Computed values

[DFT-PBE] Pd2Ni2GeSi3 (Pm, No. 6): electronic density of states near the Fermi level (within about 0.2 eV) = 0.298 states/eV per atom
[PET-OMat-S (machine-learned potential)] Re2S3Se, isolated sheet: ΔE_f = -0.3 eV atom⁻¹
[DFT-PBEsol] GaVCGe (P3m1, No. 156): magnetization M = 0.2 μ_B/atom
[DFT-PBEsol] L10 TiGa: C13 = 98.19 GPa, C33 = 200.9 GPa, C44 = 118.1 GPa, VRH Poisson's ratio = 0.254, longitudinal wave velocity of the polycrystalline aggregate = 5.984 km s⁻¹, speed of sound (shear waves, polycrystal) = 3.437 km s⁻¹
[DFT-PBE] GaTe, isolated sheet, +1.5% biaxial strain in its plane: calculated minimum vertical band gap = 1.403 eV
[r2SCAN+D3(BJ)-ATM] In3GaAs3Sb (Amm2, No. 38): volume per atom = 28 A^3/atom
[GW (G0W0 from PBE)] α-CsPbI3, at 2 GPa: calculated minimum vertical band gap = 1.873 eV
[DFT-PBE] Ni3AgIn6 (P3m1, No. 156), -1.2% biaxial strain in the (11-20) plane: electronic density of states near the Fermi level (within about 0.2 eV) = 0.255 states/eV per atom